Task: estimate the HSE06 result for a CaMoF6(0001) slab (space group R-3, No. 148) (terminated by 3 F over Mo, from the bulk band edges).
Answer: ionization potential 7.95 eV